Calculated properties

ordered Hf0.5Zr0.5O2 (Pban, orthorhombic), Ta substitutional on Zr, 1 in every 4 substituted
functional: GGA-PBE
net spin magnetic moment per cell: 0.970 Bohr magnetons
largest on-site spin moment: 0.683 Bohr magnetons

ordered Sb2Se1.5Te1.5 (Cm, monoclinic), 2D slab, 2 ML
functional: PBE+D3(BJ)
cleavage energy Ecl: 0.45 J/m2

Pt3Ni4 (C2/m, monoclinic)
functional: MEAM (force field)
VRH shear modulus G: 69.08 GPa
E_Hill: 187.7 GPa
isotropic Poisson ratio (VRH): 0.358
isotropic aggregate VP: 4.544 km s⁻¹
vt (polycrystal): 2.134 km s⁻¹
θD^el: 305.5 K

ordered Zr0.5Ti0.5N (P-6m2, hexagonal)
functional: GGA-PBE
a-axis lattice constant: 3.075 Å
c lattice constant: 5.311 Å
theoretical density: 6.380 g/cm^3
⟨dNN⟩: 2.198 Å
separation of the closest pair of atoms: 2.178 Å

HgInAlTe4 (I-4, tetragonal), neutral Te-on-In antisite, supercell size: 35 atoms, reference: pure elements
functional: PBE+D3
remark: doubtful: it includes the strain energy of another functional's geometry
energy of formation: 2.34 eV

ZrSeF2 (P4/mmm, tetragonal), neutral Se interstitial, supercell size: 32 atoms, reference: pure elements
functional: GGA-PBEsol
energy of formation: 0.07 eV

WO2, P substituting for O in a sheet, 4.17% P
functional: HSE
remark: doubtful
net spin magnetic moment per cell: 0.499 Bohr magnetons
largest on-site spin moment: 0.034 Bohr magnetons

PAsO4 (Pnma, orthorhombic), 2D slab, 3 ML
functional: PBE+D3(BJ)
IP: 8.69 eV

In2GaAlO6 (P-6m2), Zn substituting for Al, 1 in 4
functional: HSE03
theoretical widest gap in the density of states around EF: 2.614 eV
theoretical E_LUMO − E_HOMO: 0.129 eV
net spin magnetic moment per cell: 1 Bohr magnetons
largest on-site spin moment: 0.204 Bohr magnetons

ordered Ge0.25Si0.75O2 (C2/m, monoclinic)
functional: r²SCAN
cell volume per atom: 8.2 Å3/atom

GeSiN2O (Cc, monoclinic), (010) facet, 8.5 Å thick
functional: GGA-PBEsol
⟨dNN⟩: 1.685 Å
film thickness measured between the outermost atomic centers: 7.137 Å
separation of the closest pair of atoms: 1.620 Å

2H beta-GaSe
functional: PBE+D3(BJ)
a-axis lattice constant: 3.777 Å
c lattice constant: 15.96 Å
measured: a = 3.742, c = 15.919 Å (β, hexagonal)

KNaSe (Pnma, orthorhombic), Cd substitutional on Na, dopant: Cd, 12.5%
functional: GGA-PBE
theoretical widest gap in the density of states around EF: 1.365 eV
theoretical E_LUMO − E_HOMO: 0.000 eV

PtIn2 (Fm-3m, cubic), (111) facet, 14.9 Å thick
functional: GGA-PBEsol
surface energy γ: 0.95 J/m2

ordered Sc0.75In0.25N (I4/mmm, tetragonal), neutral In vacancy defect, 32-atom supercell
functional: DFT-LDA
remark: doubtful
net spin magnetic moment per cell: 0.000 Bohr magnetons
largest on-site spin moment: 0.000 Bohr magnetons

LiSrSbS3 (P21/c), Co substituting for Li, 1 in 4
functional: AM05
remark: doubtful: it includes the strain energy of another functional's geometry
substitution energy: 3.06 eV